Computed values

HSE06 gives tetragonal Ni4Mn3Fe (I4/mmm) (remark: doubtful: it includes the strain energy of another functional's geometry) an energy of mixing from NiFe and NiMn in the P4/mmm structure of 76.36 meV/atom.
mBEEF gives tetragonal Ni2MnFe (P4/mmm) (remark: doubtful: it includes the strain energy of another functional's geometry) an energy of mixing from NiFe and NiMn in the P4/mmm structure of 155.0 meV/atom.